Ge2Sn2S3Se in Cm by SevenNet-l3i5 (machine-learned potential) (remark: without LO-TO splitting) => highest zone-center phonon 244 cm-1